Calculated properties

Ge2Sb2Se5 (space group Cm), (010) surface, 8.4 Å film
functional: DFT-LDA
surface energy: 0.33 J/m²

tetragonal Na2Au (101) surface (space group I4/mcm, #140), 6.6 Å thick film
functional: DFT (PBEsol)
surface energy: 0.40 J/m²

monoclinic ordered Ga0.4Al0.6As (11-20) surface (space group Cm, #8), 8.0 Å thick film
functional: PET-OMat-S (machine-learned potential)
surface energy: 0.64 J/m²

orthorhombic BaSi (100) surface (space group Cmcm, #63), 9.9 Å thick film
functional: DFT (PBEsol)
surface energy: 0.84 J/m²

TiO2(B) (space group C2/m, #12), (001) surface plane, 6.3 Å thick film
functional: DFT (PBEsol)
surface energy: 0.55 J/m²
observed: TiO2 (rutile, P42/mnm): mean surface energy 2.2 J/m² (surface enthalpy)

B27 TiSi (100) surface, 9.8 Å thick film
functional: DFT (PBEsol)
remark: doubtful: it includes the strain energy of another functional's geometry
surface energy: 2.54 J/m²

CrB-type NiB (001) surface, 10.4 Å thick film
functional: DFT (PBEsol)
surface energy: 2.82 J/m²

rock-salt ZnO (space group Fm-3m), (001) surface, 12.8 Å film
functional: MACE-MPA-0 (machine-learned potential)
surface energy: 0.67 J/m²

tetragonal CuAl4 (001) surface (space group I4/m, #87), 5.9 Å thick film
functional: MACE-MPA-0 (machine-learned potential)
surface energy: 0.85 J/m²

orthorhombic ordered W0.4Mo0.6 (010) surface (space group Fmmm, #69), 4.4 Å thick film
functional: DFT (PBEsol)
surface energy: 3.17 J/m²

rhombohedral CsLaNF (11-20) surface (space group R3m, #160), 5.8 Å thick film
functional: DFT (PBE)
surface energy: 0.44 J/m²

GeSiO4 (space group P21), (001) surface, 14.3 Å film
functional: DFT (PBE)
surface energy: 1.46 J/m²